r²SCAN run on V_In close to the interface of Al2O3 and In-terminated InP(001), site 1.2 Å inside InP from interface 1, where the upper (001) face of InP, terminated by cations, meets Al2O3, with 2 O and 2 P nearest neighbours (remark: one site in one model; the defect moves or rebonds away from this site; includes a wider rearrangement of the stack; not converged with the cell's size; the same calculation in HSE06 missed its lab check) finished: effective U for charge state 0 = -0.24 eV
r²SCAN+rVV10 with HSE06 band edges run on cubic ordered AlSb0.75As0.25 (P-43m), P dopant on a Sb site, chemically ordered alloy, growth conditions giving the lowest formation energy, Δμ(P) = -0.98 eV, Δμ(Sb) = 0 eV with respect to elemental P and Sb (remark: not checked against measurements) finished: defect formation energy of the 0 charge state for E_F at the valence band edge = 0.27 eV, defect formation energy at mid-gap = 0.27 eV
r²SCAN run on Pd at the Σ5 symmetric tilt grain boundary on the (310) plane with [001] tilt axis in fcc Ir, Γ = 1/0.94 atoms/nm² (remark: not checked against measurements) finished: free surface segregation energy E_seg (bulk Ir substitutional reference, most stable site on either fracture surface, exothermic negative) = -1.30 eV
DD-PBE0 on HSE06 geometries run on monoclinic hafnium(IV) oxide, complex formed by a Nb dopant on a Hf site and a Mg dopant on a Hf site, charge 0, spin 1/2, about C1 symmetry, nucleus: O with 2 Hf at 2.00 to 2.01 Å and 1 Mg at 2.11 Å, 2.72 Å from the atom with the most spin (remark: this charge is never the stable one) finished: isotropic hyperfine parameter a for ¹⁷O = -6.63 MHz, anisotropic ¹⁷O hyperfine coupling constant b (A∥ = a + 2b) = -7.30 MHz, ¹⁷O C_Q = 1.21 MHz, Voronoi spin population of the atom = 0.041 electrons
r²SCAN+rVV10 run on Ti(OiPr)4 adsorbed on bare In0.5Ga0.5As(110), molecularly adsorbed at 0.51 per nm² (remark: the alloy is an ordered stand-in) finished: net charge of the adsorbed species by Bader partitioning = -0.05 e, vacuum level shift ΔE_vac due to adsorption = -1.07 eV
LAK with a full core hole on r²SCAN geometries run on amorphous In-Ga-Zn oxide (In:Ga:Zn = 10:1:1), hydroxyl's O at interstitial H (charge +1) (remark: such values missed their lab check; a learned potential made the glass; some sites aren't minima in HSE06; some sites include a lasting rearrangement of the glass) finished: spectral centroid E_c of the O K-edge absorption over 528–548 eV at 1 eV broadening, calibrated using the measured ZnO peak and averaged over the 7 sites with 2 In + 1 Zn coordination = 539.23 eV, E_centroid (O K-edge XAS, 528–548 eV, 1 eV broadening, calibrated to expt. ZnO peak, avg. of the 13 sites bonded to 3 In) = 539.32 eV, O K-edge XAS onset shift vs. the same atom without the defect (mean of 28 sites) = 2.09 eV, O K-edge absorption onset shift relative to the same atom without the defect, minimum over 28 sites = 1.19 eV, shift of the O K-edge absorption threshold with respect to the same atom in the absence of the defect, maximum across 28 sites = 2.49 eV, O K-edge NEXAFS onset shift scatter (1σ, N = 28 sites) = 0.36 eV
rev-vdW-DF2 run on atomic Br adsorbed on Si-terminated Mo3Si(110) precovered with 20.7 Si per nm², 1.35 nm² cell (remark: the surface itself rearranges; the layer rearranges into a lower form than its reference; an adsorbed state may be short-lived; the layer is metastable) finished: shortest Br-Si distance (adsorbate Br, surface Si) = 2.30 Å
HISS run on beta-Ga2O3 (C2/m), Pb on Ga's site, on the Ga site with 6 O neighbours at a mean 2.00 Å, net spin 0 μB at charge +1 and 1 μB at charge 0 (remark: one charge is never the lowest (negative U); from an extrapolated curve; such values missed their lab check) finished: lattice relaxation energy in charge state 0, starting from the relaxed structure of charge state +1 = 1.34 eV, HR factor, q = 0, starting at the q = +1 geometry = 32
CCSD(T)//ωB97X-D3(BJ) run on vapor-phase conversion of IrCl(CO)3 to Ir(N(CH3)2)(CO)3 by protonolysis with HN(CH3)2 (byproduct HCl) (remark: the same calculation in ωB97M-V missed its lab check on transition metals' reaction enthalpies) finished: heat of reaction ΔH at 298 K = 83.0 kJ/mol
HSE run on gallium mononitride, complex formed by the N self-interstitial and a Si dopant on a Ga site, energetically preferred configuration in each charge state (remark: the pair may not be bound; not checked against measurements) finished: charge-state transition level (2+/1+) referenced to the VBM = 1.02 eV, pressure derivative of the (+2/+1) level position above the valence-band maximum = -12 meV/GPa, pressure coefficient of the energy separation from the (+2/+1) level up to the CBM = 50 meV/GPa
HISS run on vacant O site near the interface between SiO2 and relaxed Si0.25Ge0.75(001), a-SiO2 side of interface 1, d = 0.0 Å (remark: one site in one model; shallow levels aren't counted) finished: equilibrium defect charge state across the full band gap of Si0.25Ge0.75 = 0.00 e
ωB97X-D3(BJ) run on pre-reaction complex of the gas-phase protolysis HfF4 + H2O2 → Hf(OOH)F3 + HF, spin multiplicity 1 finished: scissile Hf–F bond distance = 1.95 Å, Mayer bond order of the Hf–F bond broken in the reaction = 0.83, scissile H–O bond distance = 0.98 Å, Mayer bond order of the H–O bond broken in the reaction = 0.94, separation of the hafnium and oxygen atoms between which the reaction forms a bond = 2.38 Å, Mayer bond order of the Hf–O bond formed in the reaction = 0.29
RPBE on r²SCAN geometries run on bare Si(100), with buckled dimers (p(2×2)), one impact of a neutral 50 eV Ne atom, incident along the normal, on a line that passes 1.79 Å from Si at the top and 0.84 Å from Si 1.4 Å below the top, slab at 0 K (remark: not checked against measurements; not converged with the k-mesh; one trajectory, not a mean) finished: lasting energy change of the relaxed slab holding the Ne and whatever left it, at rest, relative to the untouched slab and the free projectile = 9.46 eV
r²SCAN ΔSCF run on amorphous In-Ga oxide (In:Ga = 1:1), In atom (neighbours O at 2.04, 2.14, 2.17 and 2.51 Å; H at 1.73 Å; nearest metal Ga at 3.22 Å; 1.73 Å from the defect) at an O vacancy holding two H (charge 0; as two H on metals; the missing O was bonded to 2 In and 1 Ga; nearest metals Ga at 1.7 Å, In at 2.2 Å, In at 2.2 Å, In at 3.6 Å and Ga at 3.7 Å) (remark: not checked against measurements; a learned potential made the glass) finished: In 3d core-level binding energy shift relative to the In average in the defect-free film = -0.01 eV
r²SCAN on r²SCAN+rVV10 geometries run on non-crystalline Si2N2O with 1.7 NH2, 3.4 OH and 3.4 NH terminations per nm², surface N atom (bonded to 2 H and Si, and to Hf of the adsorbate; level with the adsorbate-free surface's top heavy atom; one of 2 alike) beside intact adsorbed HfCl4, coverage = 0.85/nm2 (remark: one small patch, and a learned potential made the glass; the surface is metastable, as it has a lower form) finished: Bader effective charge of nitrogen in the ground state = -1.62 e, final-state Bader charge of N, including the core-hole charge = -1.44 e
GGA-PBEsol run on cubic copper (Fm-3m), magnesium as a solute on the (111) face, unreconstructed stepped (332) slab, type-B close-packed step edge with a triangular microfacet, terraces 11.7 Å across, terrace-adsorbed Mg in the fcc hollow position, 7.6 Å of step per adatom (remark: not checked against measurements; on a coarse k-mesh) finished: relative energy ΔE with respect to the preferred terrace adatom site = 0.02 eV
B3LYP-D4/C-PCM run on third intermediate in the aqueous cleavage of the Hf-O bond of Hf(OH)3-OTi(OH)3 (a cluster model of doped or mixed HfO2) by H2O2 (keeping its O-O bond), 3 further explicit waters, etchant at 1 mol/L, a path on which the metal first binds the new group; at this point: with the bond whole and a new group other than water on the metal finished: Hf–O_LG distance (LG: leaving group) = 2.210 Å
HSE06 on r²SCAN geometries run on non-crystalline Ga-Zn oxide of metal composition Ga:Zn = 1:1, Ga atom (bonded to 4 O at 1.79 to 1.92 Å), pristine, quenched model 6 (remark: such values missed their lab check; a learned potential made the glass) finished: C_Q(⁷¹Ga) = -26.2 MHz
ωB97M-V/C-PCM//B3LYP-D4 run on aqueous cleavage of the Si-Ge bond of Si(OH)-Ge at a corner of a ten-atom cage cut from silicon and capped with H, as on a (111) face, with Si elsewhere (a cluster model of SiGe) by F⁻, 1 M etchant, 3 more waters treated explicitly, associative channel (remark: this method missed its lab check; the change with temperature is unreliable; ωB97M-V's barriers for Ge and SiGe are far above those from measured etch rates) finished: lg(k/s⁻¹) per bond from Eyring theory at 80 °C and c(etchant) = 1 mol/L = 4.4
TASK run on C on Ga's site near the interface of Si3N4 on the polar faces of GaN, 0.5 Å into the GaN from interface 1, the Ga face, (0001), of GaN against Si3N4 (remark: one site in one model; one charge is only metastable; includes a wider rearrangement of the stack; the same calculation in HSE06 missed its lab check) finished: energy of the -1/-2 transition level relative to the valence-band edge of GaN = 3.45 eV, energy of the -1/-3 transition level relative to the valence-band edge of GaN = 3.57 eV, energy of the -2/-3 transition level relative to the valence-band edge of GaN = 3.69 eV
DD-RSH-CAM run on B-diniobium pentoxide, Er dopant on a Nb site finished: shortest Er–O separation, defect charge 0 = 2.15 Å, off-centre displacement of the Er atom at charge 0 = 0.07 Å, shortest Er–O separation, defect charge -2 = 2.10 Å, off-centre displacement of the Er atom at charge -2 = 0.09 Å
ωB97M-V/SMD//B3LYP-D4 run on H3O⁺-assisted hydrolysis of ScF2(H2O)–OSc(OH)2(H2O) (a cluster mimicking Sc2O3) at the Sc–O bond in water, 1 M etchant, +3 explicit H2O, hydrolytic cleavage (remark: this method missed its lab check; the metal has fewer neighbors than in many solids, so may react far more easily than its film; the metal may hold too few waters; ωB97M-V's barriers on metals are below measured ones; forms with a further bridge, which can be much lower, were left out) finished: Gibbs free energy barrier at 25 °C (largest rise from the reactants or any preceding minimum) = 50.4 kJ/mol, lg(k/s⁻¹) per bond from Eyring theory at 25 °C and c(etchant) = 1 mol/L = 4.0
r²SCAN + one-dimensional multiphonon theory with HSE06 coupling run on gallium monophosphide, P vacancy, μ_tot(q = +3) = 0 μB, μ_tot(q = +2) = 1 μB (remark: one charge is never the lowest (negative U); one charge would lose its carrier to a band; such values missed their lab check badly, and real capture can be far faster) finished: direct NMP hole capture cross section, 300 K, charge state +2 = 6e-23 cm²
r²SCAN ΔSCF run on amorphous HfO2 between Ti3AlC(001) electrodes, O atom (bonded to 1 Ti at 1.98 Å and 2 Hf at 2.02 to 2.06 Å; 4.1 Å from the defect's centre; 2.0 Å into the amorphous HfO2 from the electrode's outer plane) at O on C's site (2.0 Å into the electrode from the electrode's outer plane) in a stack (remark: atoms' shifts narrowly missed their lab check; one small model of the interface; the stack's own moments are left out; the shift's zero is unsure by a few tenths of an eV) finished: O 1s core-level shift relative to the mean binding energy 3 to 5.5 Å from the metal in defect-free amorphous HfO2 = -0.48 eV
RPBE//rev-vdW-DF2 run on reaction Al(CH3)2Cl* → Al(CH3)2* + Cl* on Al-terminated θ-CuAl2(001) precovered with 1.1 iPr-amd per nm², 1.83 nm² cell, iPr-amd: N,N'-diisopropylacetamidinate (remark: the clean surface's cell may differ in width) finished: change in transition-state energy from the clean surface, with both energies relative to the gas = 0.30 eV
r²SCAN on HSE06 geometries run on germanium, C-vacancy complex, at the measured lattice, charge -3, spin 1/2, about Cs symmetry, nucleus: Ge with 4 Ge at 2.45 to 2.46 Å, 5.81 Å from the atom with the most spin finished: Voronoi spin population of the atom = 0.012 electrons
r²SCAN run on H_i near the o-Hf0.5Zr0.5O2(100)/a-Al2O3 interface, 0.1 Å into the amorphous Al2O3 from interface 1, bonded to 1 O at charge +1, bonded to 2 Al at charge -1, Fermi level at the VBM of orthorhombic Hf0.5Zr0.5O2, against H2 molecules (remark: one site in one model; its depth differs with its charge; not checked against measurements) finished: ΔE_f, charge state -1 = 4.14 eV
ωB97M-V//r²SCAN+rVV10 run on hydroxylated rutile SnO2(110) with 4.7 terminal OH and 4.7 μ-OH per nm², reaction O-SnCl3* + H2O → O-SnCl2(OH)* + HCl (co-reactant's ligand exchange; following O-H* + SnCl4 → O-SnCl3* + HCl; the grafted Sn is bonded to one O and one OH of the surface), in-plane supercell area 1.29 nm² (remark: not checked against measurements; sensitive to the slab's thickness) finished: E_ads before reaction (negative = bound) = -0.68 eV, energy of the separated products relative to the separated reactants = 0.54 eV, best-site reaction energy including product desorption, from separated reactants to separated products (best of the sites found) = 0.34 eV, pre-desorption reaction energy, from separated reactants to adsorbed products = 0.21 eV, E_des (product) = 0.33 eV
RPBE-D3//r²SCAN+rVV10 run on SiMe3(NMe2) adsorbed on graphite(0001), molecularly adsorbed at 0.77 per nm² (remark: not checked against measurements) finished: adsorbate binding energy E_b (more negative = stronger binding) = -0.57 eV
LAK with a full core hole on r²SCAN geometries run on non-crystalline In–Ga–Zn oxide with [In]:[Ga]:[Zn] = 1:4:1, O atom (neighbours Ga at 1.85 Å (which has 4 O), Ga at 1.91 Å (5 O), Ga at 2.05 Å (5 O); 2.34 Å from the defect) at an O vacancy (charge +2; the missing O was bonded to 1 In and 2 Ga; nearest metals Ga at 2.1 Å, Ga at 2.3 Å, Ga at 2.5 Å, In at 2.9 Å and Ga at 2.9 Å) (remark: such values missed their lab check; a learned potential made the glass) finished: O K-edge onset energy relative to that of the same atom in the defect-free cell = -0.62 eV, shift of the intensity-weighted mean energy of the O K-edge absorption vs. the same atom with the defect absent = -0.30 eV
B2GP-PLYP-D3(BJ)//ωB97X-D3(BJ) run on the gas-phase dissociative ionization e⁻ + LaCl2(OtBu) → LaCl2⁺ + OtBu + 2 e⁻ (remark: not checked against measurements) finished: thermodynamic threshold energy at 0 K = 11.07 eV
PBEsol on HSE06 geometries run on monoclinic zirconium(IV) oxide, Rh dopant on a Zr site, charge +2, spin 3/2, about C1 symmetry, nucleus: O with 1 Rh at 2.13 Å and 3 Zr at 2.20 to 2.50 Å, 2.13 Å from the atom with the most spin (remark: a lower, rearranged state exists) finished: isotropic hyperfine parameter a for ¹⁷O = -2.87 MHz, anisotropic ¹⁷O hyperfine coupling constant b (A∥ = a + 2b) = -2.31 MHz, ¹⁷O C_Q = -4.53 MHz, Voronoi spin population of the atom = 0.054 electrons